Simulation summary

## YPt2Ge2 in P4/nmm
r2SCAN results
abs. cross section per particle volume (small sphere in water, 400–700 nm): 21 μm²/μm³
abs. cross section per particle volume (small sphere in water, 700–1350 nm): 6.6 μm²/μm³

## Br6 Cs2 Hg1 Te1 in Fm3̄m, #225
r²SCAN+rVV10 results
average Bader volume of Cs: 42.6 Å3
average Bader volume of Hg: 25.5 Å3
average Bader volume of Te: 22.4 Å3
average Bader volume of Br: 39.3 Å3

## Hf2 Mo1 O6 in P1̄, #2
r²SCAN+U shifted to the HSE06 gap results
n (λ = 589 nm, E at 31° to b): 2.29
589 nm refractive index for polarization 15° off the c-axis: 2.45
RI at 589 nm (vibration direction 17° from a): 3.06

## RbHI in C2/m
r²SCAN+rVV10 shifted to the HSE06 gap results
long-wavelength refractive index: 1.63
high-frequency dielectric constant ε_∞: 2.65
refractive index at 589 nm: 1.66
double refraction at long wavelengths: 0.032
birefringence at 589 nm: 0.034
reciprocal dispersive power: 28

## Ag2InGeSe4 in Pmn21
HSE06 results
theoretical band gap: 0.00 eV

## Ag1 In1 Pd1 Rh1 in F4̄3m, #216
r2SCAN results
ε_2^inter(0.5 eV): 18
ε_2^inter(0.75 eV): 30
ε_2^inter(1 eV): 30
ε_2^inter(1.25 eV): 26
ε_2^inter(1.5 eV): 20
ε_2^inter(2 eV): 17

## In5 Nb1 Zr6 in Cmmm, #65
r2SCAN results
ε_2^inter(0.5 eV): 69
ε_2^inter(0.75 eV): 43
ε_2^inter(1 eV): 33
ε_2^inter(1.25 eV): 28
ε_2^inter(1.5 eV): 26
ε_2^inter(2 eV): 21

## hexagonal La₂Ni₇
r2SCAN results
average Bader volume of La: 19.3 Å3
average Bader volume of Ni: 13.3 Å3

## Al1 Mg1 Sr1 in Pnma, #62
r2SCAN results
bare plasma frequency ω_pl: 2.95 eV
RMS Fermi velocity: 3.44 ×10⁵ m/s
λ × ρ_0: 21.4 ×10⁻¹⁶ Ω m²
minimum plasma energy ħω_p: 2.35 eV
largest intraband plasma frequency: 3.64 eV
figure of merit ρλ along the optimal transport axis: 14.8 ×10⁻¹⁶ Ω m²

## Ag1 Cl6 Na2 Tl1 in R3, #146
r²SCAN+rVV10 results
density-of-states mass of conduction electrons: 0.62 m_e
effective conduction band density of states (300 K): 1.2e+19 cm^-3
CB1–CB2 separation: 4.19 eV
m_h*: 2.2 m_e
valence-band density-of-states effective mass: 6.6 m_e
valence band effective density of states N_v at 300 K: 4.3e+20 cm^-3

## Ag1 Bi2 O6 Ta1 in P2₁/c, #14
r2SCAN results
conduction-band effective mass along b: 0.38 m_e
electron m* at 4° relative to [101̄]: 0.40 m_e
conduction-band effective mass 23° off the bc-plane normal: 0.82 m_e

## Bi1 In1 Sn2 in P4/mmm, #123
r²SCAN+rVV10 results
Sn 5p-band center vs. E_F (occupied states): -3.25 eV
per-atom electron population of the occupied Bi(6s) states: 1.8
Bi 6s-band center vs. E_F (occupied states): -10.79 eV
per-atom electron population of the occupied Bi(6p) states: 3.0
Bi 6p-band center vs. E_F (occupied states): -3.04 eV

## MgPd3Al2 in P4/mmm
r2SCAN results
DOS at E_F: 0.32 per eV per atom

## Ca1 Cs1 F1 H2 in P4/mmm, #123
r2SCAN results
principal component of the electric field gradient at the fluorine site: 1.14 ×10²¹ V/m²
(V_xx − V_yy)/V_zz at the F site: 0.00

## SnO in Pca21
r²SCAN+rVV10 results
hull distance: 59 meV atom⁻¹
cohesive energy of the solid: 4.56 eV atom⁻¹
density: 5.88 g/cm^3
formation energy per atom including spin-orbit coupling: -1.394 eV atom⁻¹
observed: SnO (P4/nmm): cohesive energy = 837.1 kJ/mol, or 4.338 eV per atom (enthalpy of atomisation at 298.15 K); SnO (tP4, P4/nmm): density = 6.45 g/cm³; SnO (tetragonal, P4/nmm): formation enthalpy = -286 kJ/mol, or -1.48 eV/atom

## La2 N4 Pu1 U1 in P2/m, #10
r2SCAN results
magnetic moment per atom: 0.00 μB/atom